Simulation summary

Crystal & Symmetry & Case & Functional & Remark & Defect formation enthalpy ΔH$_{f}$ [eV] \\
\hline
tetragonal WSi2 & I4/mmm & neutral W vacancy, 27-atom cell, W-rich & MACE-MPA-0 (machine-learned potential) & - & 2.99 \\
NbS$_{4}$W & #187 & neutral W-on-Nb antisite, 24-atom cell, from the pure elements & DFT (PBE) & doubtful: it includes the strain energy of another functional's geometry & 0.40 \\
ordered PbS$_{0.8}$Se$_{0.2}$ & #12 & neutral vacant Pb site (site 1 of 3), 30-atom cell, from the pure elements & r2SCAN meta-GGA & doubtful: it includes the strain energy of another functional's geometry & 2.23 \\
ordered MoS$_{1.5}$Te$_{0.5}$ & #156 & neutral vacant S site (site 2 of 3), 24-atom cell, from the pure elements & PBE+D3(BJ) & - & 3.54 \\
IrCu & R-3m & neutral B interstitial, 32-atom cell, Cu-rich & DFT (PBEsol) & - & 0.01 \\
Al$_{3}$Cu$_{2}$ & #71 & neutral vacant Al site (next to 7 Al and 5 Cu), 35-atom cell, Al-rich & DFT (PBEsol) & - & 0.58 \\
HfTi2ZrS8 & P2/m & neutral S vacancy (next to 2 Hf and 1 Ti), 24-atom cell, from the pure elements & DFT-LDA & doubtful: it includes the strain energy of another functional's geometry & 3.52 \\
HfZrSi2O8 & I-4m2 & neutral Zr-on-Si antisite (site 2 of 2), 36-atom cell, from the pure elements & DFT (PBEsol) & - & 1.62 \\
ZrPt3Si4 & Pm & neutral Pt vacancy (site 1 of 3), 32-atom cell, from the pure elements & r²SCAN+D3(BJ) & - & 1.42 \\
w-BN & P63mc & neutral B vacancy, 48-atom cell, B-rich & PET-OMat-S (machine-learned potential) & - & 8.10 \\
AlC$_{2}$Ti & #166 & neutral Ti-on-Al antisite, 28-atom cell, from the pure elements & PET-OMat-S (machine-learned potential) & - & -2.82 \\
LT-GePtTi & - & neutral Ge-on-Pt antisite, 24-atom cell, from the pure elements & rVV10 & - & 4.70 \\
GeHf$_{2}$O$_{8}$Si & #82 & neutral vacant O site (next to 1 Si), 24-atom cell, from the pure elements & DFT-LDA & doubtful: it includes the strain energy of another functional's geometry & 6.73 \\
PtS$_{2}$Se$_{2}$Sn & #156 & neutral Sn-on-S antisite (next to 3 Sn), 24-atom cell, from the pure elements & rev-vdW-DF2 & - & 1.58 \\
C$_{3}$Si$_{5}$ & #215 & neutral native Si interstitial, 32-atom cell, C-rich & r²SCAN+rVV10 & doubtful: it includes the strain energy of another functional's geometry & 2.96 \\
Be$_{3}$O$_{4}$Zn & #38 & neutral vacant Zn site, 32-atom cell, from the pure elements & DFT (PBE) & - & 4.56 \\
As$_{2}$GaIn$_{3}$P$_{2}$ & #25 & neutral vacant As site (next to 4 In), 32-atom cell, from the pure elements & MACE-MPA-0+D3(BJ) (machine-learned potential) & - & 1.72 \\
Cu$_{2}$Na$_{2}$O$_{6}$Te & #12 & neutral H interstitial, 33-atom cell, from the pure elements & r2SCAN meta-GGA & doubtful: it includes the strain energy of another functional's geometry & 0.07 \\
MoRu & #187 & neutral Ru-on-Mo antisite, under +1.6% of biaxial strain in the (0001) plane, 36-atom cell, Mo-rich & MACE-MPA-0 (machine-learned potential) & - & -0.60 \\
willemite-II N$_{4}$Si$_{3}$ & - & neutral Si-on-N antisite, 28-atom cell, N-rich & PET-OMat-S (machine-learned potential) & - & 9.11 \\
marcasite-type FeSe$_{2}$ & - & neutral native Fe interstitial, 24-atom cell, Fe-rich & DFT (PBE) & doubtful & 1.84 \\
Al$_{3}$Ga$_{2}$InN$_{6}$ & #8 & neutral O interstitial, 36-atom cell, from the pure elements & DFT (PBEsol) & - & 1.10 \\
2H-MoS$_{2}$ & - & neutral vacant Mo site, 24-atom cell, Mo-rich & PET-OMat-S+D3(BJ) (machine-learned potential) & - & 6.66 \\
CaIPZn & #160 & neutral Ca-on-Zn antisite, 28-atom cell, from the pure elements & PW91 & doubtful: it includes the strain energy of another functional's geometry & -2.32 \\